DFT results

(100) TaNb3N4 surface (#44), slab thickness = 7.4 Å; DFT-PBEsol; electronic density of states near the Fermi level (within about 0.2 eV) 0.501 states/eV per atom
NbPt2Si3 (#26), neutral niobium on the platinum site (5-fold site), 24 atoms per supercell, pure elements as reference; DFT (LDA); ΔEf 2.39 eV
(100) SnSi2Ge3 surface (#119), d_slab = 6.1 Å, hydrogen termination; DFT-PBE; conduction band minimum below the vacuum level 3.49 eV
(11-20) MgZnSSe surface (#160), slab thickness = 6.0 Å; WC; ionization potential 5.99 eV
HfCo4Al8 (#12), neutral cobalt on the aluminum site (next to 6 Al and 4 Co), 26 atoms per supercell, pure elements as reference; WC (remark: doubtful: it includes the strain energy of another functional's geometry); ΔEf 0.42 eV
anatase TiO2 (I41/amd), (110) surface, 4.0 Å film; DFT-PBE; conduction band minimum below the vacuum level 4.09 eV; vs observed: TiO2 (anatase, I41/amd): electron affinity 3.9 eV
W4S7Te (#8); PBE+D3(BJ); V/N 18.5 Å^3/atom
(010) CsGaSe3 surface (#14), slab thickness = 19.2 Å; DFT-PBEsol; ionization potential 4.31 eV
CSi3O8 (#81); HSE06@PBE; computed Eg 8.26 eV
InAl3Ga2N6 (#8); DFT-PBEsol; bulk modulus B 184 GPa
AgCuI2 (#11); PBE+D3(BJ); lattice parameter a 6.064 Å; unit-cell edge length b 4.195 Å; unit-cell parameter c 8.693 Å; density 6.387 g/cc; mean nearest-neighbour distance 2.691 Å; angle β between the conventional lattice vectors a and c 90.52 °
TiSiC2 (#156); DFT (r2SCAN) (remark: doubtful: it includes the strain energy of another functional's geometry); ΔEf -0.29 eV atom⁻¹